First-principles data

Zr3Au2In (P4/mmm), (101) surface, 12.0 Å film by r2SCAN meta-GGA → calculated band gap 0.00 eV
Ge1 La1 Zr1 (P4/nmm), neutral V_La center, supercell of 24 atoms by SCAN+rVV10 → mean density of states in a window of roughly ±0.4 eV centred on EF 1.088 states/eV per atom